1. gas-phase MgCl homolysis to Mg and Cl: B2GP-PLYP-D3(BJ)//ωB97X-D3(BJ) (remark: not checked against measurements) ΔE_diss(0 K) 3.24 eV
2. vapor-phase elimination of atomic H from InHCl to give InCl: B2GP-PLYP-D3(BJ)//ωB97X-D3(BJ) (remark: not checked against measurements) ΔE_diss(0 K) 0.63 eV